Simulation summary

When In2AlN3 (I-4m2) (on the lattice of Ga2AlN3) is calculated with DFT (PBE), the bulk modulus B0 is 326 GPa.
We ran optB88-vdW on Mo3WS8 (Imm2, #44) and found that its bulk modulus B0 is 58 GPa.
When CdHg3S2Se2 (P3m1, #156) is calculated with Stillinger-Weber (force field), the bulk modulus B0 is 58 GPa.
When trigonal Se (P3121, #152) is calculated with DFT (PBEsol) (remark: doubtful: it relaxed to a cell whose proportions differ from the given one's by over 8%), the bulk modulus B0 is 30 GPa. In experiments on it, the bulk modulus is 9.1 GPa (hexagonal, 298 K).
We ran PET-OMat-S (machine-learned potential) on Sc3AlGe (Pm-3m, #221) and found that its bulk modulus B0 is 60 GPa.
We ran DFT (PBEsol) on NaMgSb (P4/nmm, #129) and found that its bulk modulus B0 is 29 GPa.
When MnZnO2 (Pmc21, #26) is calculated with rigid-ion Morse (force field), the bulk modulus B0 is 113 GPa.
We ran MACE-MPA-0 (machine-learned potential) on Hg4SSeTe2 (P3m1, #156) and found that its bulk modulus B0 is 38 GPa.
We ran MACE-MPA-0 (machine-learned potential) on Mn2Pt3Ni3 (P4mm, #99) and found that its bulk modulus B0 is 209 GPa.
When Rb2MoO4 (Fd-3m, #227) is calculated with DFT (PBEsol), the bulk modulus B0 is 39 GPa.
We ran PET-OMat-S (machine-learned potential) on Sn2GeSi3N8 (Pm, #6) and found that its bulk modulus B0 is 135 GPa.
When B2 RhAl (Pm-3m, #221) is calculated with DFT (PBE), the bulk modulus B0 is 194 GPa.
We ran rigid-ion Morse (force field) on MgZnGe2O6 (R3, #146) and found that its bulk modulus B0 is 189 GPa.
We ran PET-MAD-S 1.6 (machine-learned potential) on Sc4InN5 (R-3m) and found that its bulk modulus B0 is 197 GPa.
We ran DFT (PBE) on 2H-SiGe and found that its bulk modulus B0 is 74 GPa.
We ran DFT (PBEsol) on rock salt PbTe (Fm-3m, #225) and found that its bulk modulus B0 is 45 GPa. Experimentally, it has a bulk modulus of 41 GPa (cubic, 293 K, polycrystal average from single-crystal data).